Within GGA-PBEsol, W_Si-V_Si pair in WSi₂ in I4/mmm (remark: not checked against measurements; may not be converged with the cell's size) is found to have an E_bind (Si vacancy and W on Si's site, isolated defects minus complex) of 1.74 eV.